Relaxed structures from a DFT study of Cu substituting for Co at the Σ9 (221)[1-10] symmetric tilt grain boundary in fluorite CoSi2

They can include metastable forms and reference structures, such as a clean host or a free molecule. Learned potentials proposed many of the starting structures, and made any amorphous part.

A periodic cell (Co83CuSi168), relaxed in r2SCAN with the first 42 atoms held:
252
Lattice="11.276 0 0 0 11.276 0 0 0 24.9794" pbc="T T T"
Si 0.94 6.16 0.242
Si 4.698 6.16 0.242
Si 8.457 6.16 0.242
Co 2.819 4.987 0.597
Co 6.578 4.987 0.597
Co 10.336 4.987 0.597
Si 0.94 3.656 0.816
Si 4.698 3.656 0.816
Si 8.457 3.656 0.816
Si 2.819 9.243 1.074
Si 6.578 9.243 1.074
Si 10.336 9.243 1.074
Co 0.94 8.095 1.354
Co 4.698 8.095 1.354
Co 8.457 8.095 1.354
Si 2.819 6.859 1.876
Si 6.578 6.859 1.876
Si 10.336 6.859 1.876
Si 0.94 1.265 1.994
Si 4.698 1.265 1.994
Si 8.457 1.265 1.994
Si 0.94 6.903 22.986
Si 4.698 6.903 22.986
Si 8.457 6.903 22.986
Si 2.819 1.221 23.104
Si 6.578 1.221 23.104
Si 10.336 1.221 23.104
Co 0.94 2.457 23.626
Co 4.698 2.457 23.626
Co 8.457 2.457 23.626
Si 2.819 3.605 23.905
Si 6.578 3.605 23.905
Si 10.336 3.605 23.905
Si 0.94 9.294 24.164
Si 4.698 9.294 24.164
Si 8.457 9.294 24.164
Co 2.819 10.625 24.382
Co 6.578 10.625 24.382
Co 10.336 10.625 24.382
Si 0.94 0.522 24.738
Si 4.698 0.522 24.738
Si 8.457 0.522 24.738
Co 2.82 0.002 2.114
Co 6.579 0.003 2.102
Co 10.337 0.003 2.102
Si 2.82 4.385 2.746
Si 6.578 4.384 2.748
Si 10.337 4.385 2.748
Si 0.94 9.982 2.715
Si 4.699 9.982 2.714
Si 8.457 9.983 2.713
Co 0.94 3.137 3.108
Co 4.699 3.137 3.108
Co 8.458 3.136 3.109
Si 2.82 1.871 3.579
Si 6.58 1.871 3.57
Si 10.337 1.871 3.57
Si 0.941 7.501 3.612
Si 4.699 7.5 3.612
Si 8.457 7.5 3.614
Co 2.82 6.269 4.069
Co 6.577 6.267 4.072
Co 10.338 6.268 4.073
Si 2.821 10.664 4.416
Si 6.581 10.662 4.407
Si 10.338 10.662 4.408
Si 0.941 5.005 4.5
Si 4.7 5.005 4.499
Si 8.458 5.005 4.496
Co 0.942 9.413 4.881
Co 4.702 9.413 4.88
Co 8.46 9.415 4.88
Si 0.933 2.524 5.342
Si 4.713 2.524 5.342
Si 8.461 2.528 5.354
Si 2.822 8.156 5.383
Si 6.582 8.154 5.384
Si 10.338 8.155 5.385
Co 2.824 1.265 5.781
Co 6.584 1.26 5.762
Co 10.339 1.26 5.763
Si 8.462 0.001 6.221
Si 0.935 11.274 6.215
Si 4.713 11.275 6.215
Si 6.58 5.639 6.266
Si 10.343 5.639 6.267
Si 2.823 5.652 6.257
Co 0.95 4.378 6.727
Co 4.698 4.377 6.727
Co 8.462 4.386 6.72
Si 2.824 3.147 7.051
Si 6.591 3.117 7.121
Si 10.334 3.118 7.122
Si 0.943 8.766 7.097
Si 4.707 8.766 7.097
Si 8.463 8.772 7.098
Co 2.825 7.51 7.6
Co 6.587 7.512 7.601
Co 10.339 7.512 7.601
Si 2.827 0.567 7.953
Si 6.6 0.633 7.98
Si 10.331 0.633 7.981
Si 0.943 6.272 8.06
Si 4.709 6.272 8.059
Si 8.464 6.261 8.072
Co 0.945 10.643 8.419
Co 4.71 10.644 8.418
Co 8.466 10.649 8.424
Si 0.908 3.803 8.905
Si 4.745 3.803 8.905
Si 8.465 3.779 8.911
Si 2.828 9.405 8.883
Si 6.59 9.414 8.882
Si 10.342 9.414 8.882
Cu 2.828 2.451 9.393
Co 6.588 2.516 9.376
Co 10.344 2.515 9.376
Si 0.864 1.211 9.736
Si 4.793 1.21 9.735
Si 8.466 1.261 9.746
Si 2.827 6.937 9.769
Si 6.586 6.942 9.771
Si 10.345 6.941 9.772
Co 0.944 5.636 10.345
Co 4.709 5.636 10.344
Co 8.465 5.654 10.378
Si 2.827 4.402 10.532
Si 6.602 4.389 10.501
Si 10.328 4.389 10.502
Si 0.952 10.055 10.63
Si 4.707 10.055 10.629
Si 8.468 10.056 10.624
Co 2.83 8.82 11.148
Co 6.584 8.824 11.148
Co 10.352 8.824 11.148
Si 0.95 7.658 11.416
Si 4.709 7.658 11.416
Si 8.468 7.676 11.426
Si 6.598 1.998 11.688
Si 10.335 1.998 11.688
Si 2.829 2.056 11.815
Co 0.966 0.689 11.884
Co 4.69 0.689 11.883
Co 8.466 0.653 11.898
Si 2.829 10.765 12.249
Si 6.568 10.769 12.253
Si 10.365 10.769 12.253
Si 6.603 5.099 12.744
Si 10.349 5.099 12.744
Si 2.837 5.08 12.784
Co 0.958 6.265 13.084
Co 4.715 6.264 13.083
Co 8.475 6.28 13.092
Si 2.834 7.598 13.305
Si 6.589 7.605 13.306
Si 10.355 7.605 13.306
Si 0.953 2.028 13.6
Si 4.715 2.028 13.598
Si 8.472 2.022 13.582
Co 2.834 3.172 13.94
Co 6.596 3.172 13.863
Co 10.348 3.171 13.863
Si 0.946 4.407 14.387
Si 4.72 4.407 14.387
Si 8.471 4.409 14.376
Si 2.833 9.991 14.473
Si 6.595 9.995 14.478
Si 10.347 9.995 14.478
Co 0.952 11.256 14.586
Co 4.714 11.257 14.585
Co 8.47 11.261 14.603
Si 2.832 1.263 15.233
Si 6.592 1.278 15.216
Si 10.347 1.278 15.216
Si 0.954 6.88 15.237
Si 4.713 6.88 15.237
Si 8.471 6.883 15.241
Co 2.833 8.126 15.598
Co 6.59 8.128 15.599
Co 10.351 8.129 15.6
Si 6.592 3.771 16.121
Si 10.348 3.771 16.121
Si 0.952 9.394 16.063
Si 4.71 9.394 16.063
Si 8.469 9.394 16.067
Si 2.832 3.778 16.158
Co 0.946 5.008 16.579
Co 4.715 5.008 16.579
Co 8.469 5.004 16.571
Si 0.949 0.601 16.906
Si 4.711 0.601 16.905
Si 8.468 0.604 16.908
Si 2.83 6.269 16.998
Si 6.592 6.269 17
Si 10.344 6.269 17
Co 2.829 1.845 17.394
Co 6.586 1.853 17.38
Co 10.347 1.854 17.38
Si 2.828 8.742 17.844
Si 6.587 8.743 17.846
Si 10.345 8.743 17.846
Si 0.948 3.114 17.888
Si 4.708 3.114 17.888
Si 8.466 3.115 17.884
Co 0.947 10.007 18.253
Co 4.706 10.007 18.253
Co 8.464 10.009 18.255
Si 2.826 11.255 18.722
Si 6.584 11.261 18.716
Si 10.343 11.261 18.716
Si 0.946 5.641 18.769
Si 4.707 5.641 18.769
Si 8.465 5.639 18.764
Co 2.826 6.893 19.221
Co 6.586 6.894 19.221
Co 10.342 6.894 19.221
Si 2.825 2.51 19.603
Si 6.583 2.509 19.595
Si 10.341 2.509 19.595
Si 0.945 8.159 19.627
Si 4.704 8.159 19.627
Si 8.462 8.159 19.628
Co 0.944 3.77 20.1
Co 4.704 3.77 20.1
Co 8.462 3.769 20.098
Si 0.943 10.636 20.477
Si 4.702 10.636 20.477
Si 8.46 10.637 20.478
Si 2.823 5.021 20.572
Si 6.582 5.021 20.571
Si 10.339 5.021 20.572
Co 2.821 0.622 20.911
Co 6.58 0.624 20.908
Co 10.339 0.624 20.909
Si 0.941 1.856 21.367
Si 4.7 1.856 21.367
Si 8.459 1.856 21.366
Si 2.822 7.508 21.406
Si 6.581 7.508 21.407
Si 10.339 7.508 21.407
Co 0.941 8.773 21.871
Co 4.7 8.773 21.871
Co 8.459 8.773 21.872
Si 2.82 10.017 22.235
Si 6.578 10.019 22.234
Si 10.337 10.018 22.234
Si 0.941 4.344 22.265
Si 4.7 4.345 22.265
Si 8.459 4.344 22.264
Co 2.82 5.64 22.874
Co 6.579 5.64 22.876
Co 10.337 5.64 22.876

A slab (Co83CuSi168), relaxed in r2SCAN with the first 42 atoms held:
252
Lattice="11.276 0 0 0 11.276 0 0 0 37.57" pbc="T T F"
Si 0.838 6.887 16.794
Si 4.597 6.887 16.794
Si 8.356 6.887 16.794
Si 2.748 1.218 16.913
Si 6.507 1.218 16.913
Si 10.266 1.218 16.913
Co 0.875 2.453 17.428
Co 4.633 2.453 17.428
Co 8.392 2.453 17.428
Si 2.754 3.601 17.701
Si 6.513 3.601 17.701
Si 10.271 3.601 17.701
Si 0.875 9.292 17.97
Si 4.634 9.292 17.97
Si 8.392 9.292 17.97
Co 2.731 10.625 18.199
Co 6.49 10.625 18.199
Co 10.249 10.625 18.199
Si 0.838 0.519 18.541
Si 4.596 0.519 18.541
Si 8.355 0.519 18.541
Si 1.045 6.157 19.025
Si 4.804 6.157 19.025
Si 8.562 6.157 19.025
Co 2.91 4.987 19.367
Co 6.669 4.987 19.367
Co 10.427 4.987 19.367
Si 1.008 3.654 19.596
Si 4.766 3.654 19.596
Si 8.525 3.654 19.596
Si 2.888 9.239 19.865
Si 6.646 9.239 19.865
Si 10.405 9.239 19.865
Co 1.008 8.091 20.138
Co 4.767 8.091 20.138
Co 8.525 8.091 20.138
Si 2.893 6.856 20.653
Si 6.652 6.856 20.653
Si 10.41 6.856 20.653
Si 1.044 1.249 20.772
Si 4.803 1.249 20.772
Si 8.562 1.249 20.772
Si 2.747 5.024 6.491
Si 6.506 5.024 6.491
Si 10.265 5.024 6.491
Co 0.867 6.328 6.803
Co 4.626 6.328 6.803
Co 8.385 6.328 6.803
Si 2.747 7.515 7.316
Si 6.506 7.515 7.316
Si 10.264 7.515 7.316
Si 0.867 1.932 7.374
Si 4.626 1.932 7.374
Si 8.384 1.932 7.374
Co 2.746 3.15 7.702
Co 6.504 3.15 7.702
Co 10.263 3.149 7.702
Si 0.866 4.425 8.098
Si 4.625 4.425 8.098
Si 8.384 4.425 8.098
Si 2.746 10.045 8.156
Si 6.504 10.045 8.156
Si 10.263 10.045 8.156
Co 0.866 11.248 8.527
Co 4.625 11.248 8.527
Co 8.383 11.248 8.527
Si 2.745 1.25 8.993
Si 6.504 1.25 8.993
Si 10.263 1.25 8.993
Si 0.868 6.908 9.007
Si 4.627 6.908 9.007
Si 8.386 6.908 9.007
Co 2.747 8.148 9.487
Co 6.506 8.147 9.487
Co 10.265 8.147 9.487
Si 2.745 3.777 9.895
Si 6.504 3.777 9.895
Si 10.263 3.777 9.894
Si 0.867 9.398 9.897
Si 4.625 9.398 9.897
Si 8.384 9.398 9.897
Co 0.865 5.031 10.329
Co 4.624 5.031 10.329
Co 8.383 5.031 10.329
Si 0.863 0.62 10.741
Si 4.622 0.62 10.741
Si 8.381 0.62 10.741
Si 2.743 6.264 10.802
Si 6.502 6.264 10.803
Si 10.261 6.264 10.802
Co 2.742 1.88 11.198
Co 6.5 1.88 11.198
Co 10.259 1.88 11.198
Si 0.861 3.137 11.652
Si 4.62 3.137 11.652
Si 8.378 3.137 11.652
Si 2.74 8.77 11.698
Si 6.499 8.77 11.698
Si 10.258 8.77 11.698
Co 0.862 10.028 12.105
Co 4.62 10.028 12.105
Co 8.379 10.028 12.105
Si 2.741 0.001 12.517
Si 6.499 0.001 12.517
Si 10.258 0.001 12.517
Si 0.86 5.641 12.553
Si 4.619 5.641 12.553
Si 8.377 5.641 12.553
Co 2.738 6.886 13.026
Co 6.497 6.886 13.026
Co 10.256 6.886 13.026
Si 2.738 2.519 13.41
Si 6.496 2.519 13.41
Si 10.255 2.519 13.41
Si 0.857 8.155 13.439
Si 4.616 8.155 13.439
Si 8.374 8.155 13.439
Co 0.856 3.772 13.886
Co 4.615 3.772 13.886
Co 8.374 3.772 13.886
Si 0.859 10.637 14.316
Si 4.617 10.637 14.316
Si 8.376 10.637 14.316
Si 2.734 5.017 14.365
Si 6.493 5.017 14.365
Si 10.251 5.017 14.365
Co 2.738 0.627 14.717
Co 6.497 0.627 14.717
Co 10.255 0.627 14.717
Si 0.858 1.861 15.167
Si 4.617 1.861 15.167
Si 8.375 1.861 15.167
Si 2.726 7.503 15.214
Si 6.485 7.503 15.214
Si 10.244 7.503 15.214
Co 0.851 8.762 15.686
Co 4.61 8.762 15.686
Co 8.369 8.762 15.686
Si 2.732 10.016 16.049
Si 6.491 10.016 16.049
Si 10.25 10.016 16.049
Si 0.854 4.339 16.06
Si 4.613 4.34 16.06
Si 8.372 4.34 16.06
Co 2.722 5.629 16.669
Co 6.481 5.63 16.669
Co 10.239 5.629 16.668
Co 2.921 11.266 20.896
Co 6.68 11.267 20.898
Co 10.439 11.266 20.897
Si 2.911 4.378 21.518
Si 6.668 4.378 21.518
Si 10.427 4.378 21.518
Si 1.032 9.976 21.511
Si 4.79 9.977 21.507
Si 8.549 9.977 21.507
Co 1.033 3.127 21.879
Co 4.792 3.125 21.88
Co 8.55 3.125 21.88
Si 2.918 1.865 22.348
Si 10.436 1.865 22.349
Si 6.677 1.865 22.351
Si 1.027 7.502 22.401
Si 4.786 7.499 22.399
Si 8.544 7.499 22.4
Co 2.908 6.267 22.848
Co 6.666 6.265 22.848
Co 10.425 6.267 22.849
Si 1.03 5.003 23.248
Si 4.788 5 23.249
Si 8.548 5 23.25
Si 2.914 10.653 23.201
Si 6.673 10.653 23.2
Si 10.431 10.653 23.202
Co 1.036 9.411 23.69
Co 4.794 9.408 23.681
Co 8.553 9.408 23.682
Si 1.038 2.517 24.126
Si 4.796 2.516 24.127
Si 8.556 2.516 24.128
Si 2.915 8.155 24.162
Si 6.673 8.155 24.158
Si 10.432 8.155 24.162
Co 2.916 1.246 24.533
Co 6.676 1.246 24.538
Co 10.437 1.246 24.534
Si 4.796 0.002 25.013
Si 8.557 0.002 25.013
Si 1.039 11.275 25.031
Si 2.918 5.644 25.051
Si 6.676 5.642 25.05
Si 10.434 5.644 25.051
Co 1.039 4.395 25.456
Co 4.799 4.393 25.46
Co 8.556 4.393 25.461
Si 2.919 3.133 25.864
Si 6.678 3.132 25.866
Si 10.437 3.133 25.864
Si 1.04 8.784 25.927
Si 4.798 8.772 25.914
Si 8.557 8.773 25.915
Co 2.919 7.518 26.375
Co 6.679 7.518 26.373
Co 10.437 7.519 26.376
Si 2.923 0.621 26.748
Si 10.437 0.621 26.748
Si 6.68 0.623 26.761
Si 1.04 6.258 26.827
Si 4.799 6.258 26.829
Si 8.559 6.258 26.831
Co 4.798 10.666 27.238
Co 8.565 10.666 27.239
Co 1.043 10.673 27.273
Si 1.043 3.766 27.664
Si 4.796 3.759 27.67
Si 8.567 3.76 27.671
Si 2.926 9.404 27.683
Si 6.682 9.414 27.673
Si 10.437 9.404 27.683
Co 2.918 2.496 28.057
Co 6.683 2.508 28.068
Co 10.447 2.497 28.058
Si 1.045 1.302 28.523
Si 4.804 1.271 28.553
Si 8.563 1.271 28.553
Si 2.921 6.893 28.586
Si 6.681 6.889 28.579
Si 10.442 6.893 28.587
Co 1.043 5.599 29.038
Co 4.797 5.612 29.042
Co 8.566 5.612 29.044
Si 2.924 4.384 29.448
Si 6.682 4.399 29.412
Si 10.441 4.384 29.449
Si 1.044 10.036 29.476
Si 4.805 10.072 29.464
Si 8.559 10.072 29.464
Co 2.914 8.799 29.89
Co 6.683 8.796 29.867
Co 10.451 8.799 29.891
Si 6.683 1.886 30.242
Si 1.046 7.551 30.192
Si 4.803 7.579 30.191
Si 8.564 7.579 30.193
Si 3.002 1.991 30.267
Si 10.365 1.989 30.267
Co 4.802 0.702 30.763
Co 8.564 0.702 30.763
Cu 1.046 0.77 30.89
Si 2.994 10.633 31.139
Si 10.373 10.635 31.139
Si 6.683 10.684 31.071

A slab (Co83CuSi168), relaxed in r2SCAN with the first 42 atoms held:
252
Lattice="11.276 0 0 0 11.276 0 0 0 37.57" pbc="T T F"
Si 0.838 6.887 16.794
Si 4.597 6.887 16.794
Si 8.356 6.887 16.794
Si 2.748 1.218 16.913
Si 6.507 1.218 16.913
Si 10.266 1.218 16.913
Co 0.875 2.453 17.428
Co 4.633 2.453 17.428
Co 8.392 2.453 17.428
Si 2.754 3.601 17.701
Si 6.513 3.601 17.701
Si 10.271 3.601 17.701
Si 0.875 9.292 17.97
Si 4.634 9.292 17.97
Si 8.392 9.292 17.97
Co 2.731 10.625 18.199
Co 6.49 10.625 18.199
Co 10.249 10.625 18.199
Si 0.838 0.519 18.541
Si 4.596 0.519 18.541
Si 8.355 0.519 18.541
Si 1.045 6.157 19.025
Si 4.804 6.157 19.025
Si 8.562 6.157 19.025
Co 2.91 4.987 19.367
Co 6.669 4.987 19.367
Co 10.427 4.987 19.367
Si 1.008 3.654 19.596
Si 4.766 3.654 19.596
Si 8.525 3.654 19.596
Si 2.888 9.239 19.865
Si 6.646 9.239 19.865
Si 10.405 9.239 19.865
Co 1.008 8.091 20.138
Co 4.767 8.091 20.138
Co 8.525 8.091 20.138
Si 2.893 6.856 20.653
Si 6.652 6.856 20.653
Si 10.41 6.856 20.653
Si 1.044 1.249 20.772
Si 4.803 1.249 20.772
Si 8.562 1.249 20.772
Si 2.747 5.023 6.491
Si 6.506 5.023 6.491
Si 10.265 5.023 6.491
Co 0.867 6.327 6.803
Co 4.626 6.327 6.803
Co 8.385 6.327 6.803
Si 2.747 7.514 7.316
Si 6.506 7.514 7.316
Si 10.265 7.514 7.316
Si 0.867 1.931 7.374
Si 4.626 1.931 7.374
Si 8.385 1.931 7.374
Co 2.746 3.149 7.702
Co 6.505 3.149 7.702
Co 10.263 3.149 7.702
Si 0.867 4.425 8.098
Si 4.625 4.425 8.098
Si 8.384 4.425 8.098
Si 2.746 10.045 8.156
Si 6.505 10.044 8.156
Si 10.263 10.044 8.156
Co 0.866 11.248 8.527
Co 4.625 11.248 8.527
Co 8.383 11.248 8.527
Si 2.746 1.25 8.993
Si 6.504 1.25 8.993
Si 10.263 1.25 8.993
Si 0.868 6.908 9.007
Si 4.627 6.908 9.007
Si 8.386 6.908 9.007
Co 2.748 8.147 9.487
Co 6.506 8.147 9.487
Co 10.265 8.147 9.488
Si 2.745 3.777 9.894
Si 6.504 3.777 9.894
Si 10.263 3.777 9.894
Si 0.867 9.398 9.897
Si 4.625 9.398 9.897
Si 8.384 9.398 9.897
Co 0.865 5.031 10.329
Co 4.624 5.031 10.329
Co 8.383 5.031 10.329
Si 0.864 0.619 10.741
Si 4.622 0.619 10.741
Si 8.381 0.619 10.741
Si 2.744 6.263 10.802
Si 6.502 6.263 10.803
Si 10.261 6.263 10.802
Co 2.742 1.88 11.198
Co 6.5 1.88 11.198
Co 10.259 1.88 11.198
Si 0.861 3.137 11.652
Si 4.62 3.137 11.652
Si 8.379 3.137 11.652
Si 2.74 8.769 11.697
Si 6.499 8.769 11.698
Si 10.258 8.769 11.698
Co 0.862 10.028 12.105
Co 4.62 10.028 12.105
Co 8.379 10.028 12.105
Si 2.741 0.001 12.517
Si 6.499 0.001 12.517
Si 10.258 0.001 12.517
Si 0.86 5.641 12.553
Si 4.619 5.641 12.553
Si 8.377 5.641 12.553
Co 2.739 6.886 13.025
Co 6.497 6.886 13.026
Co 10.256 6.886 13.026
Si 2.738 2.519 13.41
Si 6.497 2.519 13.41
Si 10.255 2.519 13.41
Si 0.857 8.155 13.439
Si 4.616 8.155 13.439
Si 8.374 8.155 13.439
Co 0.856 3.771 13.886
Co 4.615 3.771 13.886
Co 8.374 3.771 13.886
Si 0.859 10.637 14.316
Si 4.617 10.637 14.316
Si 8.376 10.637 14.316
Si 2.734 5.017 14.365
Si 6.493 5.017 14.365
Si 10.251 5.017 14.365
Co 2.738 0.627 14.717
Co 6.497 0.627 14.717
Co 10.255 0.627 14.717
Si 0.858 1.861 15.167
Si 4.617 1.861 15.167
Si 8.375 1.861 15.167
Si 2.726 7.503 15.214
Si 6.485 7.503 15.214
Si 10.244 7.503 15.214
Co 0.851 8.763 15.685
Co 4.61 8.763 15.686
Co 8.369 8.763 15.686
Si 2.732 10.016 16.049
Si 6.491 10.015 16.049
Si 10.25 10.016 16.049
Si 0.854 4.34 16.06
Si 4.613 4.34 16.06
Si 8.372 4.34 16.06
Co 2.723 5.629 16.666
Co 6.481 5.629 16.668
Co 10.239 5.629 16.667
Co 2.922 11.267 20.896
Co 6.68 11.264 20.903
Co 10.438 11.267 20.897
Si 2.91 4.378 21.517
Si 6.668 4.377 21.516
Si 10.427 4.378 21.517
Si 1.031 9.976 21.508
Si 4.789 9.975 21.511
Si 8.55 9.975 21.511
Co 1.033 3.126 21.884
Co 4.792 3.125 21.88
Co 8.55 3.125 21.881
Si 2.918 1.864 22.349
Si 10.435 1.863 22.349
Si 6.677 1.863 22.35
Si 1.027 7.497 22.397
Si 4.784 7.497 22.399
Si 8.546 7.497 22.399
Co 2.906 6.264 22.848
Co 6.666 6.264 22.848
Co 10.426 6.264 22.848
Si 4.788 5 23.25
Si 8.547 5 23.25
Si 2.911 10.649 23.2
Si 6.672 10.646 23.206
Si 10.433 10.649 23.201
Si 1.03 4.998 23.26
Co 1.035 9.403 23.681
Co 4.789 9.401 23.687
Co 8.557 9.401 23.687
Si 1.037 2.519 24.131
Si 4.796 2.515 24.126
Si 8.555 2.515 24.127
Si 2.912 8.147 24.176
Si 10.434 8.147 24.177
Si 6.673 8.152 24.161
Co 2.917 1.244 24.532
Co 6.676 1.245 24.537
Co 10.435 1.244 24.533
Si 4.796 0 25.014
Si 8.555 0 25.014
Si 2.922 5.642 25.04
Si 6.675 5.641 25.048
Si 10.428 5.642 25.04
Si 1.038 11.274 25.016
Co 1.038 4.398 25.481
Co 4.797 4.394 25.463
Co 8.556 4.394 25.464
Si 2.923 3.127 25.854
Si 6.677 3.129 25.862
Si 10.431 3.127 25.854
Si 1.039 8.779 25.908
Si 4.789 8.764 25.921
Si 8.565 8.765 25.922
Co 2.906 7.501 26.399
Co 6.678 7.514 26.373
Co 10.449 7.502 26.398
Si 2.918 0.62 26.759
Si 6.679 0.622 26.764
Si 10.441 0.62 26.759
Si 1.04 6.261 26.802
Si 4.804 6.256 26.832
Si 8.552 6.257 26.832
Co 1.043 10.657 27.241
Co 4.8 10.664 27.236
Co 8.561 10.665 27.236
Si 1.042 3.731 27.667
Si 4.802 3.762 27.669
Si 8.559 3.762 27.669
Si 2.927 9.416 27.689
Si 6.682 9.413 27.674
Si 10.436 9.416 27.689
Co 2.92 2.507 28.049
Co 10.444 2.507 28.049
Co 6.682 2.512 28.067
Si 1.045 1.266 28.559
Si 4.799 1.272 28.553
Si 8.567 1.272 28.554
Si 2.942 6.909 28.6
Si 6.681 6.894 28.584
Si 10.421 6.909 28.599
Co 4.796 5.621 29.052
Co 8.567 5.622 29.052
Cu 1.044 5.548 29.233
Si 6.683 4.403 29.408
Si 3.027 4.307 29.491
Si 10.336 4.307 29.493
Si 1.044 10.074 29.469
Si 4.799 10.074 29.47
Si 8.565 10.074 29.471
Co 2.928 8.787 29.89
Co 6.683 8.806 29.872
Co 10.436 8.787 29.89
Si 6.683 1.898 30.245
Si 4.825 7.588 30.206
Si 8.542 7.588 30.206
Si 2.924 1.916 30.261
Si 10.443 1.916 30.261
Si 1.045 7.662 30.317
Co 1.045 0.698 30.756
Co 4.801 0.7 30.759
Co 8.565 0.701 30.759
Si 2.923 10.682 31.079
Si 6.683 10.682 31.075
Si 10.443 10.682 31.08
